Computed values

Compound & Symmetry & System & Method & Remark & ⁷³Ge quadrupolar coupling constant [MHz] & Voronoi spin population of the atom [electrons] \\
\hline
alpha-quartz GeO$_2$ & P3$_1$21 & Ti on the Ge site, charge +1, spin 1/2, about C1 symmetry, nucleus: Ge with 4 O at 1.71 to 1.85 Å, 1.85 Å from the atom with the most spin & r²SCAN on HSE06 geometries & a lower, rearranged state exists & -52.6 & -0.011 \\